Simulation summary

We ran LAK on r2SCAN geometries on an O atom (bonded to 1 In, 1 Ga and 1 Zn; 3.97 Å from the defect) at interstitial H (charge -1; as a hydroxyl; nearest metals Ga at 2.3 Å, Zn at 2.6 Å, Ga at 2.7 Å, Ga at 3.0 Å and In at 3.6 Å) in amorphous InGaZnO4 with a low mass density of 5.24 g cm⁻³ (remark: such values missed their lab check; a learned potential made the glass; metals trap two of the electrons, and in HSE06 such forms are almost never as stable as charge +1) and found that its electric quadrupole coupling constant C_Q of the O-17 nucleus is 4.76 MHz.